Computed values

r²SCAN+rVV10 gives Ba<sub>4</sub>N<sub>2</sub>IBr (R-3m) a volume of 30 Å³ per atom.